DFT results

tetragonal SrCuIn3 in I4mm / TM (remark: doubtful: it includes the strain energy of another functional's geometry) / formation enthalpy: -0.29 eV per atom
TiAg2Pt in P4/mmm / PBEsol / formation enthalpy: -0.15 eV per atom
cubic TiRuRhIn in F-43m / r2SCAN / formation enthalpy: -0.66 eV per atom
orthorhombic HfCr2N in Immm / r2SCAN / formation enthalpy: -0.36 eV per atom
Ni5Co2SiGe3 in P3m1 / WC (remark: doubtful: it includes the strain energy of another functional's geometry) / formation enthalpy: -0.26 eV per atom
monoclinic In3AlN2As2 in Cm / PBEsol / formation enthalpy: -0.06 eV per atom
trigonal MgCd3STe3 in P3m1 / r2SCAN / formation enthalpy: -0.75 eV per atom
monoclinic In2Ga4Te3S3 in Cm / MACE-MPA-0+D3(BJ) (machine-learned potential) / formation enthalpy: -0.43 eV per atom
cubic RuCrCoGa in F-43m / RPA@PBEsol (remark: doubtful: it includes the strain energy of another functional's geometry) / formation enthalpy: -0.17 eV per atom
Zr2FeSi3 in P63/mmc / PBEsol / formation enthalpy: -0.78 eV per atom
MnCoSe2 in P-4m2 / rVV10 (remark: doubtful) / formation enthalpy: -0.27 eV per atom
rhombohedral Sb8S9 in R-3m / r²SCAN+D3(BJ) / formation enthalpy: -0.26 eV per atom
Na2Li2SeTe in P4mm / SevenNet-0 (machine-learned potential) / formation enthalpy: -1.08 eV per atom
rhombohedral SrZrNi2Sb2 in R3m / PBEsol / formation enthalpy: -0.71 eV per atom
tetragonal Rh3NiAl4 in P4/mmm / MS1 / formation enthalpy: -1.08 eV per atom
monoclinic InGa3P2Sb2 in Cc / WC (remark: doubtful: it includes the strain energy of another functional's geometry) / formation enthalpy: -0.14 eV per atom
orthorhombic Tl2PdF3Cl in Amm2 / PBEsol / formation enthalpy: -1.30 eV per atom
MgZrCd in P4/nmm / PET-MAD-S 1.6 (machine-learned potential) (remark: doubtful: it relaxed to a cell whose proportions differ from the given one's by over 8%) / formation enthalpy: -0.11 eV per atom
rhombohedral Al7PAs4Sb2 in R3m / HSE06 / formation enthalpy: -0.50 eV per atom
monoclinic Cu2AuIn4 in C2/m / HSE06 (remark: doubtful: it includes the strain energy of another functional's geometry) / formation enthalpy: -0.08 eV per atom
tetragonal Ag3BiGa2Se6 in I-4 / PBEsol / formation enthalpy: -0.30 eV per atom
monoclinic Ni3Ag2Cu2 in C2/m / PBEsol / formation enthalpy: 0.12 eV per atom
Ga2TeSe in P-3m1 / PET-OMAD-S+D3(BJ) (machine-learned potential) / formation enthalpy: -0.36 eV per atom
triclinic Si6H16O4P2 in P-1 / vdW-DF-cx (remark: doubtful: it includes the strain energy of another functional's geometry) / formation enthalpy: -0.50 eV per atom